DFT results

LaCu2GeSi (space group I4mm) was studied in DFT-LDA, where its DOS near EF (about ±0.2 eV) equals 0.265 states/eV per atom. HgGeSb2 (space group R-3m) was studied in WC, where its DOS near EF (about ±0.2 eV) equals 0.521 states/eV per atom and its average band velocity magnitude at EF equals 9.743 10⁵ m/s.